Simulation summary

When Y3RuTl3Ge2 (space group P-62m) is calculated with r2SCAN meta-GGA, the cell volume per atom is 23 Å³ per atom.
When cubic intermetallic HfTa3 (space group Fm-3m) is calculated with DFT-LDA, the B0 is 187 GPa.
When Mo5Ge3 (space group I4/mcm) (-0.75% uniaxial strain along [001]) is calculated with r2SCAN meta-GGA, the DOS near EF (about ±0.4 eV) is 0.624 states/eV per atom, the E_strain is 0.806 meV per atom and the tension-positive uniaxial stress is -2.327 GPa.
When tetragonal intermetallic MgNb2Pt9 (space group P4/mmm) is calculated with SOGGA, the DOS near EF (about ±0.4 eV) is 0.538 states/eV per atom.